Computed values

Ta4In [C2/m]; DFT-r2SCAN; mean Bader charge (Ta) 0.11 e; mean Bader charge (In) -0.45 e
Rh₅VHf₆ [Pmmn]; DFT-r2SCAN; mean Bader charge (Hf) 1.49 e; mean Bader charge (V) 0.16 e; mean Bader charge (Rh) -1.82 e
Hg₃(SO₄)₂(OH)₂·H₂O [C2/c]; r2SCAN+rVV10; mean Bader charge (Hg) 1.21 e; mean Bader charge (H) 0.64 e; mean Bader charge (S) 4.03 e; mean Bader charge (O) -1.30 e
VRhIrZn [F-43m]; DFT-r2SCAN; mean Bader charge (V) 1.32 e; mean Bader charge (Rh) -0.61 e; mean Bader charge (Ir) -1.15 e; mean Bader charge (Zn) 0.44 e